First-principles data

When Sc6O [P-31m, No. 162] is calculated with M06-SX, the density of states within about 0.2 eV of the Fermi level is 0.768 states/eV per atom.
When SrMg2Sb2O8 [R-3, No. 148] ((0001) biaxial strain, ε = +2.25%) is calculated with HSE06, the calculated smallest direct gap is 3.699 eV, the hole mass (harmonic mean over directions) is 2.905 m_e, the energy relative to the unstrained cell is 7.222 meV/atom and the mean in-plane stress, positive in tension is 3.810 GPa.
We ran MACE-MPA-0 (machine-learned potential) on Ga3Al4N3As4 [Imm2] (remark: doubtful: it relaxed to a cell whose proportions differ from the given one's by over 8%) and found that its volume is 17.1 Å³ per atom.
We ran evGW0@r2SCAN on Cd2SeS [Pmc21, No. 26] and found that its calculated band gap is 1.90 eV.
We ran r²SCAN on Pb3STe2 [P-3m1, No. 164] and found that its density is 7.880 g/cm³, its mean distance to the nearest neighbour is 3.140 Å, its lattice constant a is 4.488 Å, its lattice constant c is 10.98 Å and its mean distance from the Pb site to its first shell of neighbours is 3.180 Å.
We ran vdW-DF-cx on PbFBr [Cmcm, No. 63] and found that its mean electron effective mass is 0.35 electron masses.
We ran LDA on BaHSI [P63mc, No. 186] and found that its shear modulus (Hill average) is 4.29 GPa, its Young's modulus (Hill average) is 12.12 GPa, its elastic constant C11 is 29.43 GPa, its elastic constant C12 is 26.99 GPa and its elastic constant C13 is 15.63 GPa.
We ran HSE06 on antiperovskite Ca3SnO [Pm-3m] and found that its formation energy is -1.68 eV per atom.
When BeAg2PbS4 [I-42m, No. 121] is calculated with PET-MAD-S 1.6 (machine-learned potential), the lowest optical phonon at the zone centre (negative if imaginary) is 48.38 cm⁻¹.
We ran HSE06 on Cs2SiF6 [Fm-3m, No. 225] and found that its calculated smallest direct gap is 9.354 eV.
When Hf2S3Se [Cm, No. 8] is calculated with HSE06+D3(BJ), the calculated smallest direct gap is 1.853 eV.
When BaCaMn4Sb4 [Pm] is calculated with PET-OMat-S (machine-learned potential) (remark: doubtful: it relaxed to a cell whose proportions differ from the given one's by over 8%), the volume is 24.6 Å³ per atom.
We ran HSE06+D3 on SnGeSSe3 [P21/m] (+4.5% biaxial strain in the (100) plane, other dimensions held) and found that its calculated smallest direct gap is 1.246 eV, its energy relative to the unstrained cell is 43.18 meV/atom and its mean in-plane stress, positive in tension is 5.728 GPa.
When β-Zr [Im-3m] is calculated with PBEsol, the density of states within about 0.2 eV of the Fermi level is 1.654 states/eV per atom and the mean Fermi velocity is 4.299 10⁵ m/s.
We ran PBEsol on Na2HgSnS2Te2 [Fmm2, No. 42] (uniaxial strain ε = +0.5% along [001]) and found that its density of states within about 0.2 eV of the Fermi level is 0.096 states/eV per atom, its energy relative to the unstrained cell is 0.045 meV/atom and its uniaxial stress, positive in tension is 0.115 GPa.
When hexagonal MoSi2 (uniaxial strain ε = +3% along [0001]) is calculated with SOGGA11, the calculated smallest direct gap is 0.645 eV.
When Pt3PdIn2 [P4/mmm] is calculated with PET-MAD-S 1.6 (machine-learned potential) (remark: doubtful: the cell is unstable against strain in DFT), the bulk modulus is 157 GPa.
When Mo4V5CrCo2 [C2/m] is calculated with PBEsol, the formation energy is -0.01 eV per atom.
When MnRe2O8 [P-3m1, No. 164] is calculated with rVV10 (remark: not the ground state), the volume is 16.2 Å³ per atom.
We ran rVV10 on C8H6O2 [P21/c, No. 14] and found that its formation energy is -0.20 eV per atom.
When SrGa2 [P6/mmm] (+1.5% uniaxial strain along [1-100]) is calculated with r²SCAN, the lattice constant a is 4.353 Å, the lattice constant c is 4.779 Å, the density is 4.850 g/cm³, the mean distance to the nearest neighbour is 2.814 Å, the shortest distance from Sr to its first shell of neighbours is 3.451 Å and the longest distance from Sr to its first shell of neighbours is 3.479 Å. When unstrained SrGa2 (AlB2 type, P6/mmm) is measured, a = 4.344, c = 4.732 Å.
We ran HSEsol on Sr2CaCoS6 [P21/c] (spins alternating (001) planes) and found that its net magnetic moment is 0.00 μB per atom.
When TiPt2CoGe2 [P-6m2, No. 187] (P = 9 GPa) is calculated with r²SCAN, the net magnetic moment is 0.34 μB per atom.
We ran HSE06 on CoZr4N5 [I4/m, No. 87] (AFM, alternating (001) planes) (remark: doubtful) and found that its energy relative to the ferromagnetic start is 44.13 meV per Co atom.
When Pt2SnSi [P21/m, No. 11] is calculated with MACE-MPA-0 (machine-learned potential), the formation energy is -0.60 eV per atom.
We ran TASK on Ag2SiSe3 [Cc, No. 9] and found that its hole mass (harmonic mean over directions) is 0.534 m_e.
We ran rev-vdW-DF2 on ZrHfSnS6 [P3m1, No. 156] and found that its formation energy is -1.32 eV per atom.
When HfZn3AlGa2 [P1, No. 1] is calculated with MS-B86bl (remark: doubtful: it includes the strain energy of another functional's geometry), the energy relative to the C2/m order with 67% unlike pairs is 1.850 meV/atom.
When Bi2S2Se [R-3m, No. 166] is calculated with rev-vdW-DF2, the lowest optical phonon at the zone centre (negative if imaginary) is 43.88 cm⁻¹.
We ran HSE06 on NiCuAl2 [P4/mmm] (+2% biaxial strain in the (001) plane) and found that its volume is 12.7 Å³ per atom.
When AgCd2AlTe4 [I-42m, No. 121] is calculated with HSE06, the calculated band gap is 1.76 eV.
When NbTi4N5 [I4/mmm] is calculated with TM, the density of states within about 0.2 eV of the Fermi level is 0.416 states/eV per atom.